DFT results

PET-OMat-S+D3(BJ) (machine-learned potential) run on YTeCl in P4/nmm, tetragonal finished: ΔEf = -1.96 eV per atom